Computed values

With DFT-LDA, we obtain for a neutral cesium vacancy (V$_\text{Cs}$) in Cs$_2$CuF$_6$ (Fm$\bar{3}$m) (36-atom simulation cell) (remark: doubtful) a N(E) within ~0.4 eV of E$_F$ of 0.400 states/eV per atom and a spin polarization near E$_F$ of 50.21 %. Calculations on a sulfur-on-nitrogen substitution (S$_\text{N}$) (site 3 of 4) in MoN$_2$W (P3m1) (sublattice concentration 1/16) with r²SCAN+D3(BJ)-ATM yield a N(E) within ~0.4 eV of E$_F$ of 0.378 states/eV per atom. With r²SCAN, we obtain for a manganese-on-titanium substitution (Mn$_\text{Ti}$) (site 1 of 3) in CN$_3$NbTi$_3$ (R3m) (sublattice concentration 1/12) a N(E) within ~0.4 eV of E$_F$ of 0.364 states/eV per atom, a spin polarization near E$_F$ of -0.63 %, a M$_{tot}$ per cell of 3.922 μ_B and a maximum local spin moment of 3.631 μ_B. With PBE+D3(BJ), we obtain for a niobium-on-tantalum substitution (Nb$_\text{Ta}$) in S$_2$Se$_2$TaW (P$\bar{6}$m2) (sublattice concentration 1/4) (remark: doubtful) a N(E) within ~0.4 eV of E$_F$ of 0.386 states/eV per atom. With GGA-PBE, we obtain for a palladium-on-cobalt substitution (Pd$_\text{Co}$) (12-fold site) in B$_6$Co$_{21}$Mn$_2$ (Fm$\bar{3}$m) (sublattice concentration 1/21) a N(E) within ~0.4 eV of E$_F$ of 1.099 states/eV per atom, a spin polarization near E$_F$ of -18.83 %, a M$_{tot}$ per cell of 24.05 μ_B and a maximum local spin moment of 2.488 μ_B. With GGA-PBEsol, we obtain for a vanadium-on-molybdenum substitution in MoO$_6$Re (P4mm) (sublattice concentration 1/4) a N(E) within ~0.4 eV of E$_F$ of 0.158 states/eV per atom. With GGA-PBE, we obtain for a tin-on-antimony substitution (Sn$_\text{Sb}$) in CuAl2-type chromium diantimonide (I4/mcm) (sublattice concentration 1/16) a N(E) within ~0.4 eV of E$_F$ of 0.694 states/eV per atom, a spin polarization near E$_F$ of 21.33 %, a M$_{tot}$ per cell of 15.93 μ_B and a maximum local spin moment of 2.218 μ_B. Calculations on Mg substituting for Zn (12-fold site) in Ag5Zn8 (I-43m) (1 in 16) with GGA-PBEsol (remark: doubtful: the k-mesh, or the interpolation on it, may be too coarse) yield a N(E) within ~0.4 eV of E$_F$ of 0.197 states/eV per atom. Calculations on neutral antisite tungsten on the niobium sublattice (W$_\text{Nb}$) in NbS$_4$W (Pmma) (24-atom simulation cell) with rev-vdW-DF2 (remark: doubtful) yield a N(E) within ~0.4 eV of E$_F$ of 0.339 states/eV per atom. Calculations on the (100) surface of CoGe$_2$Ni (Pmn2$_1$) (6.8 Å thick film) with GGA-PBE yield a N(E) within ~0.4 eV of E$_F$ of 0.733 states/eV per atom. With BLYP, we obtain for C$_2$Cr$_3$N$_4$Ti$_3$ (P3m1) (remark: doubtful) a N(E) within ~0.4 eV of E$_F$ of 0.541 states/eV per atom, a spin polarization near E$_F$ of 27.15 % and a maximum local spin moment of 2.043 μ_B. Calculations on InNb$_3$ (Pm$\bar{3}$n) with GGA-PBEsol yield a N(E) within ~0.4 eV of E$_F$ of 1.359 states/eV per atom.